Computed values

| formula | symmetry | method | result |
|---|---|---|---|
| tetragonal ScTiAg$_{4}$ | P4/mmm | SevenNet-l3i5 (machine-learned potential) | G$_{VRH}$ 19.81 GPa; Young's modulus (Voigt–Reuss–Hill average) 55.78 GPa; C$_{11}$ 107.5 GPa; C$_{12}$ 104.7 GPa; C$_{13}$ 89.11 GPa; C$_{33}$ 130.0 GPa |
| monoclinic MgBe$_{2}$Hg$_{9}$S$_{6}$Te$_{6}$ | Cm | PET-OMat-S (machine-learned potential) | G$_{VRH}$ 15.40 GPa; Young's modulus (Voigt–Reuss–Hill average) 41.14 GPa; maximum zone-centre phonon frequency ω$_{max}$ of the modelled cell 541.9 cm^-1; BeHg$_{3}$S$_{2}$Te$_{2}$–MgHg$_{3}$S$_{2}$Te$_{2}$ mixing energy (R3m endmembers as reference) -6.059 meV per atom; Poisson's ratio (Hill) 0.336; longitudinal wave velocity of the polycrystalline aggregate 3.052 km/s |
| trigonal Co$_{4}$Pd$_{3}$ | P3m1 | MACE-MPA-0 (machine-learned potential) | G$_{VRH}$ 74.39 GPa; Young's modulus (Voigt–Reuss–Hill average) 195.3 GPa; C$_{11}$ 285.3 GPa; C$_{12}$ 138.5 GPa; C$_{13}$ 98.16 GPa; C$_{33}$ 325.3 GPa |
| tetragonal Tl$_{2}$ZnSiTe$_{4}$ | I$\bar{4}$2m | PET-OMat-S (machine-learned potential) | G$_{VRH}$ 10.37 GPa; Young's modulus (Voigt–Reuss–Hill average) 26.62 GPa; C$_{11}$ 30.63 GPa; C$_{12}$ 15.18 GPa; C$_{13}$ 10.51 GPa; C$_{33}$ 54.51 GPa |
| rhombohedral Ba$_{2}$SrSi$_{3}$O$_{9}$ | R$\bar{3}$m | rigid-ion Morse (force field) | G$_{VRH}$ 66.38 GPa; Young's modulus (Voigt–Reuss–Hill average) 172.3 GPa; C$_{11}$ 231.8 GPa; C$_{12}$ 110.7 GPa; C$_{13}$ 50.97 GPa; C$_{33}$ 404.2 GPa |
| trigonal Fr$_{2}$KI$_{3}$ | P$\bar{3}$m1 | DFT (PBEsol) | G$_{VRH}$ 4.64 GPa; Young's modulus (Voigt–Reuss–Hill average) 12.14 GPa; C$_{11}$ 15.95 GPa; C$_{12}$ 5.97 GPa; C$_{13}$ 9.18 GPa; C$_{33}$ 14.22 GPa |
| orthorhombic Ti$_{12}$Sn$_{3}$Pb | Imm2 | PET-MAD-S 1.6 (machine-learned potential) | G$_{VRH}$ 28.47 GPa; Young's modulus (Voigt–Reuss–Hill average) 78.18 GPa; maximum zone-centre phonon frequency ω$_{max}$ of the modelled cell 270.6 cm^-1; Ti$_{3}$Sn–Ti$_{3}$Pb mixing energy (Cmcm endmembers as reference) 4.692 meV per atom; Poisson's ratio (Hill) 0.373; longitudinal wave velocity of the polycrystalline aggregate 4.652 km/s |
| trigonal KMnSbI$_{6}$ | P312 | DFT (PBEsol) | G$_{VRH}$ 4.57 GPa; Young's modulus (Voigt–Reuss–Hill average) 12.06 GPa; C$_{11}$ 25.69 GPa; C$_{12}$ 13.40 GPa; C$_{13}$ 8.19 GPa; C$_{33}$ 9.08 GPa |
| Cs4MgAsP | R3m | DFT (PBEsol) | G$_{VRH}$ 5.26 GPa; Young's modulus (Voigt–Reuss–Hill average) 13.83 GPa; maximum zone-centre phonon frequency ω$_{max}$ of the modelled cell 438.8 cm^-1; Cs$_{4}$MgAs$_{2}$–Cs$_{4}$MgP$_{2}$ mixing energy (R$\bar{3}$m endmembers as reference) 0.688 meV per atom; Poisson's ratio (Hill) 0.316; longitudinal wave velocity of the polycrystalline aggregate 2.377 km/s |
| orthorhombic BaZnInGa$_{2}$ | Imm2 | PET-OMAD-S (machine-learned potential) | G$_{VRH}$ 29.16 GPa; Young's modulus (Voigt–Reuss–Hill average) 72.53 GPa; Poisson's ratio (Hill) 0.244; longitudinal wave velocity of the polycrystalline aggregate 3.611 km/s; polycrystalline shear wave velocity 2.102 km/s; Debye temperature derived from elastic moduli 244.1 K |
| monoclinic Cd$_{6}$TeS$_{4}$Se | Cm | PET-OMat-S (machine-learned potential) | G$_{VRH}$ 16.09 GPa; Young's modulus (Voigt–Reuss–Hill average) 43.36 GPa; maximum zone-centre phonon frequency ω$_{max}$ of the modelled cell 268.6 cm^-1; Cd$_{6}$S$_{5}$Se–Cd$_{6}$Te$_{5}$Se mixing energy (Cm endmembers as reference) 17.17 meV per atom; Poisson's ratio (Hill) 0.348; longitudinal wave velocity of the polycrystalline aggregate 3.740 km/s |
| monoclinic Pb$_{2}$Si$_{7}$Ge | Cm | PET-OMAD-S (machine-learned potential) | G$_{VRH}$ 33.98 GPa; Young's modulus (Voigt–Reuss–Hill average) 87.01 GPa; maximum zone-centre phonon frequency ω$_{max}$ of the modelled cell 472.4 cm^-1; PbSi$_{4}$–PbGe$_{4}$ mixing energy (Imm2 endmembers as reference) -7.804 meV per atom; Poisson's ratio (Hill) 0.280; longitudinal wave velocity of the polycrystalline aggregate 4.801 km/s |
| tetragonal Zr$_{4}$FeCu$_{3}$ | P4/mmm | PET-OMat-S (machine-learned potential) | G$_{VRH}$ 29.99 GPa; Young's modulus (Voigt–Reuss–Hill average) 82.83 GPa; C$_{11}$ 144.3 GPa; C$_{12}$ 97.95 GPa; C$_{13}$ 103.7 GPa; C$_{33}$ 144.7 GPa |
| rhombohedral Ta$_{6}$Ru$_{7}$ | R$\bar{3}$m | PET-MAD-S 1.6 (machine-learned potential) | G$_{VRH}$ 83.28 GPa; Young's modulus (Voigt–Reuss–Hill average) 225.4 GPa; C$_{11}$ 391.7 GPa; C$_{12}$ 178.1 GPa; C$_{13}$ 184.8 GPa; C$_{33}$ 424.3 GPa |
| tetragonal Ir$_{2}$InGa | P4/mmm | MACE-MPA-0 (machine-learned potential) | G$_{VRH}$ 65.48 GPa; Young's modulus (Voigt–Reuss–Hill average) 177.8 GPa; C$_{11}$ 338.2 GPa; C$_{12}$ 118.8 GPa; C$_{13}$ 177.8 GPa; C$_{33}$ 255.8 GPa |
| trigonal TiRhZn | P$\bar{3}$m1 | PET-MAD-S 1.6 (machine-learned potential) | G$_{VRH}$ 38.69 GPa; Young's modulus (Voigt–Reuss–Hill average) 107.2 GPa; C$_{11}$ 249.7 GPa; C$_{12}$ 114.0 GPa; C$_{13}$ 110.0 GPa; C$_{33}$ 241.6 GPa |
| tetragonal LaPd$_{2}$SbP | P4/nmm | PET-OMat-S (machine-learned potential) | G$_{VRH}$ 32.94 GPa; Young's modulus (Voigt–Reuss–Hill average) 89.32 GPa; C$_{11}$ 146.9 GPa; C$_{12}$ 82.53 GPa; C$_{13}$ 78.62 GPa; C$_{33}$ 157.3 GPa |
| B1 calcium telluride | - | hybrid DFT (HSE06) | G$_{VRH}$ 25.45 GPa; Young's modulus (Voigt–Reuss–Hill average) 62.78 GPa; C$_{44}$ 19.86 GPa; Poisson's ratio (Hill) 0.234; longitudinal wave velocity of the polycrystalline aggregate 4.133 km/s; polycrystalline shear wave velocity 2.437 km/s |
| orthorhombic In$_{8}$Ga$_{4}$Sb$_{9}$P$_{3}$ | Fmm2 | PET-OMAD-S (machine-learned potential) | G$_{VRH}$ 22.43 GPa; Young's modulus (Voigt–Reuss–Hill average) 58.34 GPa; maximum zone-centre phonon frequency ω$_{max}$ of the modelled cell 311.0 cm^-1; In$_{2}$GaP$_{3}$–In$_{2}$GaSb$_{3}$ mixing energy (P$\bar{4}$m2 endmembers as reference) 18.45 meV per atom; Poisson's ratio (Hill) 0.300; Vickers hardness (empirical model) 3.387 GPa |
| Ti3W4 | R-3m | EAM (force field) | G$_{VRH}$ 88.41 GPa; Young's modulus (Voigt–Reuss–Hill average) 228.7 GPa; C$_{11}$ 334.3 GPa; C$_{12}$ 132.8 GPa; C$_{13}$ 102.0 GPa; C$_{33}$ 320.1 GPa |
| V2Al3 | C2/m | hybrid DFT (HSE06) | G$_{VRH}$ 100.8 GPa; Young's modulus (Voigt–Reuss–Hill average) 244.2 GPa; Poisson's ratio (Hill) 0.211 |
| Ag12In2Sn | I4/m | PET-OMat-S (machine-learned potential) | G$_{VRH}$ 17.25 GPa; Young's modulus (Voigt–Reuss–Hill average) 48.31 GPa; C$_{11}$ 96.94 GPa; C$_{12}$ 66.04 GPa; C$_{13}$ 77.45 GPa; C$_{33}$ 91.35 GPa |
| monoclinic palladium selenite | P2$_{1}$/m | r²SCAN+rVV10 | G$_{VRH}$ 13.72 GPa; Young's modulus (Voigt–Reuss–Hill average) 35.91 GPa; Poisson's ratio (Hill) 0.308 |
| trigonal Ag$_{3}$Cu$_{2}$Al$_{3}$ | P3m1 | EAM (force field) | G$_{VRH}$ 30.78 GPa; Young's modulus (Voigt–Reuss–Hill average) 84.05 GPa; C$_{11}$ 160.1 GPa; C$_{12}$ 94.95 GPa; C$_{13}$ 72.36 GPa; C$_{33}$ 142.3 GPa |
| Ru2NiAl2 | I4mm | PET-OMat-S (machine-learned potential) | G$_{VRH}$ 84.99 GPa; Young's modulus (Voigt–Reuss–Hill average) 222.2 GPa; C$_{11}$ 254.4 GPa; C$_{12}$ 155.1 GPa; C$_{13}$ 162.6 GPa; C$_{33}$ 261.9 GPa |
| Al5B2N7 | R3m | PET-OMat-S (machine-learned potential) | G$_{VRH}$ 101.7 GPa; Young's modulus (Voigt–Reuss–Hill average) 263.7 GPa; C$_{11}$ 331.1 GPa; C$_{12}$ 197.7 GPa; C$_{13}$ 84.39 GPa; C$_{33}$ 553.2 GPa |
| monoclinic Au$_{2}$Ag$_{3}$ | C2/m | MACE-MPA-0 (machine-learned potential) | G$_{VRH}$ 26.55 GPa; Young's modulus (Voigt–Reuss–Hill average) 73.05 GPa; Poisson's ratio (Hill) 0.376; longitudinal wave velocity of the polycrystalline aggregate 3.171 km/s; polycrystalline shear wave velocity 1.416 km/s; Debye temperature derived from elastic moduli 181.5 K |
| cubic Pt$_{2}$In$_{3}$Ga | Pn$\bar{3}$m | PET-OMat-S (machine-learned potential) | G$_{VRH}$ 21.47 GPa; Young's modulus (Voigt–Reuss–Hill average) 59.53 GPa; maximum zone-centre phonon frequency ω$_{max}$ of the modelled cell 169.2 cm^-1; PtIn$_{2}$–PtGa$_{2}$ mixing energy (Fm$\bar{3}$m endmembers as reference) 39.38 meV per atom; Poisson's ratio (Hill) 0.387; longitudinal wave velocity of the polycrystalline aggregate 3.360 km/s |
| orthorhombic Ta$_{4}$NbAu | Amm2 | SevenNet-l3i5 (machine-learned potential) | G$_{VRH}$ 24.62 GPa; Young's modulus (Voigt–Reuss–Hill average) 70.82 GPa; maximum zone-centre phonon frequency ω$_{max}$ of the modelled cell 160.8 cm^-1; Nb$_{5}$Au–Ta$_{5}$Au mixing energy (Cmmm endmembers as reference) 0.531 meV per atom; Poisson's ratio (Hill) 0.438; longitudinal wave velocity of the polycrystalline aggregate 3.815 km/s |
| monoclinic Ag$_{2}$HgGeSeTe$_{3}$ | Cm | PET-MAD-S 1.6 (machine-learned potential) | G$_{VRH}$ 12.54 GPa; Young's modulus (Voigt–Reuss–Hill average) 34.27 GPa; Poisson's ratio (Hill) 0.366; longitudinal wave velocity of the polycrystalline aggregate 3.046 km/s; polycrystalline shear wave velocity 1.399 km/s; Debye temperature derived from elastic moduli 149.7 K |
| monoclinic In$_{2}$Al$_{3}$P$_{3}$As$_{2}$ | Cm | SG4 | G$_{VRH}$ 35.57 GPa; Young's modulus (Voigt–Reuss–Hill average) 92.04 GPa; Poisson's ratio (Hill) 0.294; Vickers hardness (empirical model) 5.372 GPa |
| Bi6Se2S4Te3 | Cm | MACE-MPA-0+D3(BJ) (machine-learned potential) | G$_{VRH}$ 16.89 GPa; Young's modulus (Voigt–Reuss–Hill average) 43.53 GPa; maximum zone-centre phonon frequency ω$_{max}$ of the modelled cell 237.1 cm^-1; Bi$_{2}$Se$_{2}$Te–Bi$_{2}$S$_{2}$Te mixing energy (R3m endmembers as reference) 1.917 meV per atom; Poisson's ratio (Hill) 0.289 |